DFT results

Crystal & Symmetry & Functional & Mean electron effective mass [electron masses] \\
\hline
ScInN2 & R-3m & optB88-vdW & 0.40 \\
Au2Bi2O2SSe & P4mm & HSE06+D3(BJ) & 0.26 \\
Mg4SiGeO8 & P3m1 & DFT-LDA & 0.41 \\
CsRbHgTe & F-43m & WC & 0.31 \\